CsRbPdSe2 (space group Imm2), (010) surface, 11.4 Å film; TM; electron affinity χ: 3.49 eV
PtPd₄Bi (space group C2/m), (100)-oriented surface, t_film = 9.3 Å; r2SCAN+SOC; average DOS within approximately ±0.2 eV of the Fermi level: 0.687 states/eV per atom
GdZnPO (space group R3̄m), (112̄0)-oriented surface, t_film = 3.9 Å; PBEsol+SOC; electron affinity χ: 3.16 eV
La₂YSn (space group P4/mmm), substitutional lead impurity at the tin site (Pb(Sn)), dopant: Pb, 12.5%; r2SCAN+SOC; average DOS within approximately ±0.4 eV of the Fermi level: 1.161 states/eV per atom
YTiIr₂Al (space group I4̄m2), neutral yttrium vacancy defect (Vac(Y)), 25-atom supercell; r²SCAN; mean radial shift ⟨Δr⟩ of the defect's first neighbours (negative if inward): 0.007 Å; displacement d_max of the most displaced host atom: 0.075 Å
BeZnTe2 (space group P-4m2), neutral Be-on-Te antisite, 32-atom cell; r²SCAN; total magnetic moment per cell: 2 Bohr magnetons; largest local spin magnetic moment μ_spin: 0.452 Bohr magnetons
SrHI (space group P4/nmm); optB88-vdW; computed largest eigenvalue gap in the neighborhood of the Fermi level: 3.213 eV; computed E_LUMO − E_HOMO: 3.213 eV
ZrNbMoN₃ (space group P3̄m1), substitutional indium impurity at the molybdenum site (In(Mo)), 1 of 8 replaced; r²SCAN; unit cell dimension a: 3.011 Å; c-axis length: 16.76 Å; avg. dopant–NN distance (6 neighbors): 2.301 Å; relative change in volume per atom: 1.021 %